Simulation summary

| formula | symmetry | case | functional | remark | result |
|---|---|---|---|---|---|
| amorphous InGaZnO4 surface at a coverage of 6.9 OH per nm² | - | O atom (in C2H6GaO; bonded to H and Ga, and to Ga of the surface; donating an H bond to O) of the adsorbed product of the step O-GaEt2* + H2O → O-GaEt(OH)* + C2H6 (earlier: GaEt3 binds at O-H and loses Et as C2H6), θ = 0.86 nm⁻² | PBEsol ΔSCF on r2SCAN+rVV10 geometries | not checked against measurements; one small patch, and a learned potential made the glass; the surface is metastable, as it has a lower form; the product may have lower forms | O 1s BE shift from O with 2 bonded H neighbors in H2O vapor -3.60 eV |
| ordered Hf0.5Zr0.5O2 | Pc, No. 7 | W–vacancy complex (W_Hf–V_O), polar orthorhombic phase, Hf and Zr in alternate (001) planes, charge +3, spin 1/2, on the O site with 2 Hf and 2 Zr at a mean 2.19 Å, about C1 symmetry, nucleus: Zr with 7 O at 2.03 to 2.32 Å, 3.4 Å from the atom with the most spin | DD-PBE0 on HSE06 geometries | hardly checked against measurements for such a metal; the isotropic part lacks core polarization | anisotropic component (A∥ − A_iso)/2 of the ⁹¹Zr hyperfine tensor -1.50 MHz |
| abstraction reaction O + Rh(Me-amd)(CO)2 → OH + Rh(CH3NC(CH3)NCH2)(CO)2 (gas phase) | - | Me-amd: N,N'-dimethylacetamidinate | PW6B95-D3(BJ)//ωB97X-D3(BJ) | the same calculation in ωB97M-V missed its lab check on transition metals' reaction enthalpies | ΔH_rxn at 298 K -76.7 kJ mol⁻¹ |
| IrO2 | P42/mnm, No. 136 | vacancy-assisted La migration, Ir-site substitutional–vacancy pair, vacancy also on the Ir site | PBEsol on r2SCAN geometries | not checked against measurements; a structure wasn't relaxed in its final electronic state; activation energies built on it missed their lab check | diffusion barrier along [001] 4.70 eV; upper bound on the migration barrier for three-dimensional diffusion 4.86 eV; E_saddle,max (solute hops) − E_min (solute–vacancy pair) 2.39 eV |